With SevenNet-l3i5 (machine-learned potential), we obtain for the (010) surface of ScNbSi4 (space group Amm2) (7.3-Å-thick slab) a surface energy of 1.74 J/m2.